{"formula": "Fe3Rh2Ir4", "sg": "C2/m", "xc": "r²SCAN", "cell volume per atom [Å3/atom]": 13.5}